DFT results

Compound	Space group	Case	Method	Remark	Magnetic moment [μB/atom]
AgNiO2	-	(100) film, about 10 Å thick (on the ordered crystal's own axes), with S for the outermost O	r2SCAN meta-GGA	-	0.25
CoPt	P4/nmm	(001) surface, 14.4 Å film	HSE06 hybrid DFT	doubtful: the cells may be in different spin or electronic states, so their differences needn't come from the stated change	1.19
Pt3Ni7(110) surface	Pmm2, No. 25	6.3 Å thick film	HSE06 hybrid DFT	doubtful: the cells may be in different spin or electronic states, so their differences needn't come from the stated change	0.80
Ru2CoAl2(001) surface	I4/mmm, No. 139	14.0 Å thick film	HISS	-	0.52
TaMn2Si	Fm-3m, No. 225	-	OFR2	-	0.25
Fe4CoAl	P4/mmm, No. 123	-	BEEF-vdW	-	1.82
GdCuCd(10-10) surface	P-62m, No. 189	6.4 Å thick film	DFT (PBEsol)	-	2.47
CrSnO4	I-4m2, No. 119	-	HISS	-	0.33